Calculated properties

Crystal & Method & Shortest bond from adsorbate Mo to surface Mo [Å] & Shortest bond from adsorbate C to surface Mo [Å] & Shortest bond from adsorbate O to surface Mo [Å] & Longest Mo-C bond length within the adsorbate [Å] & Longest C-C bond length within the adsorbate [Å] & Longest C-O bond length within the adsorbate [Å] \\
\hline
Mo(cyclo[CCHCHCHCHCH])(CO)3 adsorbed on Mo(110) & rev-vdW-DF2 & 2.60 & 2.15 & 2.14 & 2.26 & 1.46 & 1.36 \\